Relaxed structures from a DFT study of the etch step *InCl + HCl(g) → *InCl-Cl + H (on 1 O) (HCl splitting its H-Cl bond; once the site has reacted with 1 HCl) on bare bixbyite In2O3(111)

They can include metastable forms, forms that only their symmetry keeps from distorting, and reference structures, such as a clean host or a free molecule. Many lattices were held, and may come from another functional. Learned potentials proposed many of the starting structures, and made any amorphous part.

A slab (2 Cl, 2 H, 48 In and 72 O atoms), relaxed in r2SCAN+rVV10 with the first 40 atoms held:
124
Lattice="14.3236 0 0 -7.1618 12.4046 0 0 0 25" pbc="T T F"
O -0.072 6.263 6
O 1.769 9.211 6
O -1.705 9.331 6
O 3.417 6.011 6.369
O -3.668 6.436 6.37
O 0.243 12.359 6.369
O 10.505 0.03 6.508
O 8.788 2.981 6.468
O 1.933 3.287 6.508
O 5.347 3.3 6.468
O 7.343 6.12 6.468
O 9.039 9.083 6.508
In -0.003 8.268 6.784
In 6.966 1.944 6.857
In 9.152 5.06 6.857
In 5.36 5.396 6.857
In -1.804 5.543 6.966
In 3.259 8.071 6.965
In -1.463 11.191 6.966
In 10.611 2.016 7.104
In 3.6 2.203 7.105
In 1.517 5.307 7.093
In 7.267 8.181 7.105
In -3.327 8.433 7.094
In 1.802 11.065 7.093
In 0.326 2.225 7.333
In -5.4 11.005 7.333
In 5.066 11.575 7.333
O 1.904 0.682 7.372
O 12.775 1.308 7.37
O 6.798 10.41 7.373
O 5.116 0.781 7.595
O 11.085 4.04 7.595
O 5.277 7.579 7.595
O -0.346 4.232 7.854
O 3.665 9.989 7.854
O -3.326 10.585 7.854
O 1.596 7.308 8.069
O -1.633 7.364 8.07
O 0.03 10.133 8.069
O 7.226 2.199 8.958
O 5.451 5.043 8.954
O 8.807 5.151 8.96
O 3.478 2.386 9.24
O 7.487 8.198 9.239
O 10.526 1.818 9.26
O 1.937 4.877 9.374
O -3.939 8.273 9.353
O 1.986 11.648 9.383
O 0.274 1.966 9.498
O -5.604 11.146 9.474
O 5.286 11.681 9.492
In 5.602 7.105 9.748
In 2.055 0.834 9.818
In 5.373 1.277 9.789
In 10.531 3.979 9.759
In 6.856 10.213 9.814
In 12.552 1.321 9.945
In 0.011 4.142 9.973
In 7.152 4.133 9.96
In -3.597 10.327 9.964
In 3.569 10.34 10.008
In 1.758 6.945 10.138
In -2.057 7.434 10.12
In 0.299 10.443 10.127
In 8.716 1.138 10.23
In 3.791 4.278 10.206
In 8.969 6.968 10.207
O -1.628 9.523 10.418
O -0.299 6.286 10.491
O 1.95 9 10.547
O -1.923 3.373 10.639
O 5.19 9.015 10.561
O -3.252 12.375 10.59
O 10.856 5.853 10.731
O 3.815 6.437 10.733
O 6.862 0.108 10.787
O 5.515 3.123 11.007
O 8.851 3.236 10.995
O 7.098 6.067 11.001
O 1.635 0.929 11.872
O 7.089 10.56 11.89
O 12.565 0.919 12.085
O 0.379 4.059 12.099
O -3.869 10.099 12.086
O 3.605 10.697 12.162
O 0.273 10.225 12.292
O 9.1 0.78 12.417
O 3.24 4.22 12.376
O 9.211 7.484 12.362
In -0.306 6.097 12.64
O 1.552 7.002 12.635
O -1.935 7.585 12.556
In -1.792 9.663 12.578
In -1.443 3.018 12.826
In 2.067 9.187 12.789
In 5.371 9.469 12.759
In 10.728 6.048 12.866
In 3.69 6.244 12.871
In -3.8 12.241 12.867
In 1.821 2.739 13.011
In 8.626 9.489 12.994
In 0.004 12.355 12.982
In 0.053 0.03 13.105
In 8.776 2.929 13.077
In 5.158 3.187 13.116
In 7.341 6.322 13.111
In 10.93 0.095 13.274
O 6.921 2.084 13.535
O -1.883 5.019 13.483
O 8.944 4.992 13.529
O 5.532 5.269 13.504
O 3.846 8.208 13.457
O -1.872 11.554 13.472
O 3.65 1.823 13.626
O 10.848 2.678 13.561
O 6.942 8.313 13.613
O 0.069 2.009 13.958
O -5.461 11.361 13.953
O 5.566 11.277 14.073
H 10.925 2.552 14.527
Cl 1.573 10.707 14.809
H 5.505 11.261 15.038
Cl 10.857 0.709 15.664

A slab (2 Cl, 2 H, 48 In and 72 O atoms), relaxed in r2SCAN+rVV10 with the first 40 atoms held:
124
Lattice="14.3236 0 0 -7.1618 12.4046 0 0 0 25" pbc="T T F"
O -0.072 6.263 6
O 1.769 9.211 6
O -1.705 9.331 6
O 3.417 6.011 6.369
O -3.668 6.436 6.37
O 0.243 12.359 6.369
O 10.505 0.03 6.508
O 8.788 2.981 6.468
O 1.933 3.287 6.508
O 5.347 3.3 6.468
O 7.343 6.12 6.468
O 9.039 9.083 6.508
In -0.003 8.268 6.784
In 6.966 1.944 6.857
In 9.152 5.06 6.857
In 5.36 5.396 6.857
In -1.804 5.543 6.966
In 3.259 8.071 6.965
In -1.463 11.191 6.966
In 10.611 2.016 7.104
In 3.6 2.203 7.105
In 1.517 5.307 7.093
In 7.267 8.181 7.105
In -3.327 8.433 7.094
In 1.802 11.065 7.093
In 0.326 2.225 7.333
In -5.4 11.005 7.333
In 5.066 11.575 7.333
O 1.904 0.682 7.372
O 12.775 1.308 7.37
O 6.798 10.41 7.373
O 5.116 0.781 7.595
O 11.085 4.04 7.595
O 5.277 7.579 7.595
O -0.346 4.232 7.854
O 3.665 9.989 7.854
O -3.326 10.585 7.854
O 1.596 7.308 8.069
O -1.633 7.364 8.07
O 0.03 10.133 8.069
O 7.213 2.214 8.961
O 5.452 5.05 8.962
O 8.804 5.169 8.96
O 10.521 1.82 9.241
O 3.473 2.386 9.236
O 7.488 8.207 9.241
O 1.926 4.867 9.384
O -3.922 8.295 9.368
O 1.98 11.647 9.362
O 0.288 1.972 9.486
O -5.603 11.14 9.483
O 5.284 11.675 9.477
In 5.6 7.109 9.75
In 2.053 0.833 9.818
In 5.36 1.281 9.782
In 10.524 3.987 9.775
In 6.852 10.217 9.819
In 12.562 1.337 9.896
In -0.007 4.127 9.99
In 7.161 4.143 9.998
In -3.577 10.334 9.977
In 3.571 10.352 9.983
In 1.74 6.923 10.129
In -2.049 7.438 10.122
In 0.302 10.463 10.134
In 8.697 1.164 10.177
In 3.787 4.279 10.207
In 8.973 6.978 10.204
O -0.308 6.279 10.502
O 1.913 9.003 10.516
O -1.582 9.521 10.478
O -1.937 3.372 10.631
O 5.179 9.017 10.569
O -3.257 12.374 10.588
O 6.821 0.057 10.747
O 10.859 5.882 10.733
O 3.801 6.454 10.737
O 5.499 3.126 10.999
O 8.865 3.277 11.019
O 7.093 6.087 11.009
O 1.657 0.933 11.875
O 7.076 10.554 11.909
O 12.67 0.862 11.973
O 0.335 4.028 12.122
O -3.847 10.103 12.106
O 3.593 10.685 12.141
O 9.052 0.761 12.227
O 3.232 4.221 12.378
O 9.197 7.506 12.362
O 0.353 10.236 12.495
In -0.329 6.046 12.647
O 1.543 6.972 12.624
O -1.916 7.587 12.61
In -1.766 9.668 12.623
In 2.097 9.133 12.68
In 5.358 9.5 12.77
In 7.164 0.033 12.948
In -1.542 2.952 12.893
In 10.721 6.073 12.871
In 3.688 6.24 12.872
In -3.794 12.251 12.87
In 1.804 2.741 13.022
In 8.626 9.491 12.996
In 0.058 0.038 13.079
In 10.908 0.197 13.091
In 5.179 3.191 13.112
In 7.352 6.32 13.115
In 8.941 2.893 13.151
O 6.966 2.129 13.458
O -1.935 4.983 13.48
O 8.976 5.002 13.522
O 5.526 5.288 13.507
O 3.816 8.229 13.484
O -1.851 11.579 13.466
O 3.656 1.834 13.631
O 10.903 2.266 13.613
O 6.918 8.324 13.62
O 0.062 1.987 13.973
O -5.472 11.361 13.953
O 5.434 11.421 14.091
Cl 1.966 11.75 14.918
H 5.447 11.328 15.052
H 8.94 1.352 15.879
Cl 8.841 2.631 16.12

A slab (2 Cl, 2 H, 48 In and 72 O atoms), relaxed in r2SCAN+rVV10 with the first 40 atoms held:
124
Lattice="14.3236 0 0 -7.1618 12.4046 0 0 0 25" pbc="T T F"
O -0.072 6.263 6
O 1.769 9.211 6
O -1.705 9.331 6
O 3.417 6.011 6.369
O -3.668 6.436 6.37
O 0.243 12.359 6.369
O 10.505 0.03 6.508
O 8.788 2.981 6.468
O 1.933 3.287 6.508
O 5.347 3.3 6.468
O 7.343 6.12 6.468
O 9.039 9.083 6.508
In -0.003 8.268 6.784
In 6.966 1.944 6.857
In 9.152 5.06 6.857
In 5.36 5.396 6.857
In -1.804 5.543 6.966
In 3.259 8.071 6.965
In -1.463 11.191 6.966
In 10.611 2.016 7.104
In 3.6 2.203 7.105
In 1.517 5.307 7.093
In 7.267 8.181 7.105
In -3.327 8.433 7.094
In 1.802 11.065 7.093
In 0.326 2.225 7.333
In -5.4 11.005 7.333
In 5.066 11.575 7.333
O 1.904 0.682 7.372
O 12.775 1.308 7.37
O 6.798 10.41 7.373
O 5.116 0.781 7.595
O 11.085 4.04 7.595
O 5.277 7.579 7.595
O -0.346 4.232 7.854
O 3.665 9.989 7.854
O -3.326 10.585 7.854
O 1.596 7.308 8.069
O -1.633 7.364 8.07
O 0.03 10.133 8.069
O 7.21 2.211 8.958
O 5.455 5.05 8.959
O 8.802 5.175 8.953
O 10.529 1.819 9.241
O 3.471 2.383 9.245
O 7.491 8.206 9.238
O 1.925 4.867 9.392
O -3.925 8.292 9.364
O 1.977 11.642 9.351
O 0.284 1.977 9.489
O -5.605 11.147 9.484
O 5.289 11.682 9.485
In 2.039 0.835 9.838
In 5.36 1.274 9.789
In 10.52 3.994 9.755
In 5.604 7.115 9.751
In 6.851 10.212 9.818
In 12.563 1.335 9.907
In -0.005 4.129 9.989
In 7.161 4.145 9.984
In -3.584 10.333 9.977
In 3.571 10.349 9.985
In 1.745 6.93 10.134
In -2.047 7.438 10.121
In 0.3 10.459 10.136
In 8.698 1.154 10.164
In 3.799 4.285 10.196
In 8.973 6.978 10.201
O -0.307 6.265 10.51
O 1.918 9.001 10.519
O -1.593 9.521 10.465
O -1.946 3.384 10.621
O 5.183 9.017 10.57
O -3.28 12.384 10.609
O 10.861 5.88 10.729
O 3.808 6.456 10.729
O 6.824 0.062 10.759
O 5.512 3.122 11.002
O 8.867 3.281 10.987
O 7.097 6.082 11.006
O 1.601 0.954 11.909
O 7.09 10.536 11.899
O 12.701 0.931 12.016
O 0.313 3.98 12.144
O -3.843 10.092 12.104
O 3.596 10.696 12.118
O 9.08 0.775 12.209
O 3.253 4.246 12.356
O 9.203 7.498 12.36
O 0.336 10.219 12.448
O 1.549 6.97 12.619
O -1.911 7.585 12.603
In -1.766 9.671 12.616
In -0.319 6.053 12.654
In 2.101 9.164 12.696
In -1.617 2.989 12.848
In 5.358 9.504 12.792
In 10.724 6.085 12.867
In 3.704 6.258 12.867
In -3.787 12.246 12.876
In 7.204 0.016 12.979
In 1.865 2.772 12.965
In 8.632 9.48 13.001
In 8.949 2.887 13.089
In 5.218 3.195 13.114
In 7.361 6.313 13.115
In -7.132 12.383 13.107
In 10.905 0.179 13.155
O 7.003 2.137 13.504
O -1.931 4.993 13.479
O 8.986 4.986 13.511
O 5.534 5.287 13.505
O 3.812 8.235 13.482
O -1.842 11.586 13.455
O 3.671 1.847 13.606
O 6.926 8.311 13.607
O 10.88 2.274 13.651
O -5.455 11.364 13.928
O 0.085 2.067 14.028
O 5.406 11.391 14.036
Cl 1.89 11.623 14.803
H -0.083 1.743 14.98
H 5.618 11.596 14.994
Cl 13.678 0.458 16.269
